Simulation summary

At the DFT (r2SCAN) level, Ca<sub>5</sub>MnSe<sub>6</sub> in C2/m, monoclinic shows an a-axis length of 7.173 angstrom, a unit cell dimension b of 12.43 angstrom and a lattice parameter c of 7.171 angstrom.

At the DFT (r2SCAN) level, SrAlNbO5 in C2/c shows an a-axis length of 6.870 angstrom, a unit cell dimension b of 9.136 angstrom and a lattice parameter c of 7.434 angstrom.

At the DFT-PBEsol level, Pt substituting for Ge in Hf2Ge in I4/mcm (1 in 8) shows an a-axis length of 6.546 angstrom, a lattice parameter c of 5.289 angstrom, a mean dopant–neighbour distance over the 10 closest atoms of 2.773 angstrom and a ΔV/V (per-atom volumes) of 0.582 %.

According to DFT (r2SCAN), Sr<sub>2</sub>ScPd<sub>7</sub>P<sub>3</sub> in I-4m2, tetragonal has an a-axis length of 4.166 angstrom and a lattice parameter c of 26.78 angstrom.

According to DFT (r2SCAN), a substitutional P impurity at the Cu site in 2H-CuAlO<sub>2</sub> (1 out of 8) has an a-axis length of 2.830 angstrom, a lattice parameter c of 11.41 angstrom, a mean dopant–neighbour distance over the 2 closest atoms of 1.932 angstrom and a ΔV/V (per-atom volumes) of -0.083 %.

At the hybrid DFT (HSE06) level, Sc6ZnGeN8 in P-42m shows an a-axis length of 4.804 angstrom and a lattice parameter c of 9.488 angstrom.

At the DFT (r2SCAN) level, Au substituting for Ag in AgCu5Zn4 in P4/mmm (1 in 4) (remark: doubtful: the k-mesh, or the interpolation on it, may be too coarse) shows an a-axis length of 2.859 angstrom and a mean dopant–neighbour distance over the 14 closest atoms of 2.828 angstrom.

At the DFT (r2SCAN) level, As substituting for V in alpha-V2O5 in Pmmn (12.5% As) shows an a-axis length of 3.515 angstrom, a unit cell dimension b of 11.53 angstrom, a lattice parameter c of 4.343 angstrom, a mean dopant–neighbour distance over the 5 closest atoms of 1.798 angstrom and a ΔV/V (per-atom volumes) of -1.297 %.

At the DFT-PBEsol level, CsCl<sub>2</sub> in C2/m, monoclinic shows an a-axis length of 20.91 angstrom, a unit cell dimension b of 4.707 angstrom, a lattice parameter c of 4.707 angstrom, a crystal density of 2.997 g/cc, a mean nearest-neighbour (NN) spacing of 2.754 angstrom and a lattice parameter β (conventional cell) of 102.8 °.

At the DFT (r2SCAN) level, MnFeCo2 in P4/mmm shows an a-axis length of 4.023 angstrom and a lattice parameter c of 2.838 angstrom.

At the DFT (r2SCAN) level, RuCoNi<sub>6</sub>Si<sub>8</sub> in Pm, monoclinic shows an a-axis length of 5.854 angstrom, a unit cell dimension b of 3.111 angstrom and a lattice parameter c of 10.60 angstrom.

At the DFT (r2SCAN) level, NbIrCuAl in F-43m, cubic shows an a-axis length of 6.160 angstrom.

According to DFT (r2SCAN), Re substituting for Nb in Nb3Ir in Pm-3n (1 in 24) has an a-axis length of 5.138 angstrom, a mean dopant–neighbour distance over the 14 closest atoms of 2.966 angstrom and a ΔV/V (per-atom volumes) of -0.720 %.

At the DFT (r2SCAN) level, a substitutional S impurity at the B site in CrB-type NbB in Cmcm, orthorhombic (1 out of 14) shows an a-axis length of 3.313 angstrom, a unit cell dimension b of 8.765 angstrom, a lattice parameter c of 3.201 angstrom, a mean dopant–neighbour distance over the 2 closest atoms of 2.174 angstrom and a ΔV/V (per-atom volumes) of 1.755 %.

At the DFT (r2SCAN) level, Ba<sub>2</sub>GaAl<sub>4</sub>Si<sub>3</sub> in P-4m2, tetragonal shows an a-axis length of 4.665 angstrom and a lattice parameter c of 10.18 angstrom.

At the DFT (r2SCAN) level, a substitutional Zn impurity at the Fe site in HfFeAl<sub>5</sub> in P4/mmm, tetragonal (1 out of 4) shows an a-axis length of 4.112 angstrom, a lattice parameter c of 6.674 angstrom, a mean dopant–neighbour distance over the 8 closest atoms of 2.517 angstrom and a ΔV/V (per-atom volumes) of 1.601 %.

At the DFT-PBEsol level, a substitutional Mn impurity at the W site (site 3 of 3) in ordered W<sub>0.875</sub>Mo<sub>0.125</sub> in P-4m2, tetragonal (3.57% Mn substitution) shows an a-axis length of 5.017 angstrom, a lattice parameter c of 4.997 angstrom, a mean dopant–neighbour distance over the 12 closest atoms of 2.764 angstrom and a ΔV/V (per-atom volumes) of -1.077 %.

At the DFT-PBEsol level, a substitutional Hg impurity at the Al site (next to 4 Cu) in CoCu<sub>3</sub>Al<sub>5</sub> in C2, monoclinic (1 out of 20) shows an a-axis length of 5.657 angstrom, a unit cell dimension b of 5.658 angstrom, a lattice parameter c of 8.988 angstrom, a mean dopant–neighbour distance over the 4 closest atoms of 2.516 angstrom and a ΔV/V (per-atom volumes) of 1.169 %.

At the DFT (r2SCAN) level, a substitutional Ag impurity at the Al site in Ta<sub>4</sub>AlC<sub>3</sub> MAX phase (16.7% Ag substitution) shows an a-axis length of 3.123 angstrom, a lattice parameter c of 24.28 angstrom, a mean dopant–neighbour distance over the 12 closest atoms of 3.021 angstrom and a ΔV/V (per-atom volumes) of 0.327 %.

According to DFT (r2SCAN), a substitutional Cd impurity at the Ga site in LaYGa<sub>2</sub> in P4/mmm, tetragonal (1 out of 16) has an a-axis length of 3.685 angstrom, a lattice parameter c of 7.329 angstrom, a mean dopant–neighbour distance over the 13 closest atoms of 3.364 angstrom and a ΔV/V (per-atom volumes) of 0.925 %.

According to DFT (r2SCAN), a substitutional Be impurity at the Al site in MnAl in Pm-3m, cubic (1 out of 16) has an a-axis length of 3.021 angstrom, a mean dopant–neighbour distance over the 8 closest atoms of 2.562 angstrom and a ΔV/V (per-atom volumes) of -1.024 %.

According to DFT (r2SCAN), Cl substituting for Fe (site 2 of 2) in FeSi2 in Cmce (1 in 16) has an a-axis length of 10.04 angstrom, a unit cell dimension b of 7.757 angstrom, a lattice parameter c of 7.802 angstrom, a mean dopant–neighbour distance over the 8 closest atoms of 2.665 angstrom and a ΔV/V (per-atom volumes) of 3.572 %.

At the DFT (r2SCAN) level, Sc8SiAs3Te4 in R-3m shows an a-axis length of 7.970 angstrom and a lattice parameter c of 20.04 angstrom.

At the DFT (r2SCAN) level, a substitutional Ag impurity at the Zn site (next to 4 Ca and 4 La) in CaLa<sub>2</sub>Zn<sub>3</sub> in P4/mmm, tetragonal (1 out of 12) shows an a-axis length of 3.739 angstrom, a lattice parameter c of 11.17 angstrom, a mean dopant–neighbour distance over the 8 closest atoms of 3.251 angstrom and a ΔV/V (per-atom volumes) of 0.260 %.

At the DFT-PBEsol level, a substitutional Ag impurity at the Au site (next to 2 Au, 2 In and 6 Ni) in Ni<sub>2</sub>Au<sub>2</sub>In in C2/c, monoclinic (1 out of 12) shows an a-axis length of 7.106 angstrom, a unit cell dimension b of 12.50 angstrom, a lattice parameter c of 4.387 angstrom, a mean dopant–neighbour distance over the 10 closest atoms of 2.712 angstrom and a ΔV/V (per-atom volumes) of -0.011 %.

According to DFT (r2SCAN), ordered Hf<sub>0.875</sub>Zr<sub>0.125</sub>N in P-1, triclinic has an a-axis length of 3.204 angstrom, a unit cell dimension b of 7.166 angstrom and a lattice parameter c of 8.489 angstrom.

According to DFT (r2SCAN), a substitutional O impurity at the N site in MgLa<sub>4</sub>N in P-1, triclinic (1 out of 6) has an a-axis length of 6.473 angstrom, a unit cell dimension b of 7.087 angstrom, a lattice parameter c of 8.366 angstrom, a mean dopant–neighbour distance over the 6 closest atoms of 2.593 angstrom and a ΔV/V (per-atom volumes) of -0.395 %.

At the hybrid DFT (HSE06) level, Hf substituting for V in LaVO4 in P21/c (1 in 4) shows an a-axis length of 6.870 angstrom, a unit cell dimension b of 7.315 angstrom, a lattice parameter c of 8.309 angstrom, a mean dopant–neighbour distance over the 4 closest atoms of 1.984 angstrom and a ΔV/V (per-atom volumes) of 3.439 %.

According to DFT-PBEsol, Ge<sub>5</sub>S<sub>2</sub>Se<sub>2</sub>Te in Cm, monoclinic has an a-axis length of 13.41 angstrom, a unit cell dimension b of 3.919 angstrom, a lattice parameter c of 9.542 angstrom, a crystal density of 5.414 g/cc, a mean nearest-neighbour (NN) spacing of 2.587 angstrom and a lattice parameter β (conventional cell) of 119.3 °.

According to DFT (r2SCAN), O substituting for N (site 2 of 2) in Mo4N3 in Imm2 (11.1% O) has an a-axis length of 2.848 angstrom, a unit cell dimension b of 7.113 angstrom, a lattice parameter c of 7.541 angstrom, a mean dopant–neighbour distance over the 6 closest atoms of 2.249 angstrom and a ΔV/V (per-atom volumes) of 0.602 %.

According to DFT (r2SCAN), a substitutional Sr impurity at the Lu site in Lu<sub>3</sub>TlC in Pm-3m, cubic (1 out of 24) has an a-axis length of 4.775 angstrom, a mean dopant–neighbour distance over the 2 closest atoms of 2.543 angstrom and a ΔV/V (per-atom volumes) of 1.583 %.

According to DFT (r2SCAN), ordered In<sub>0.5</sub>Al<sub>0.5</sub>S in C2/m, monoclinic has an a-axis length of 10.61 angstrom, a unit cell dimension b of 5.783 angstrom, a lattice parameter c of 6.654 angstrom, a crystal density of 3.355 g/cc, a mean nearest-neighbour (NN) spacing of 2.361 angstrom and a lattice parameter β (conventional cell) of 93.05 °.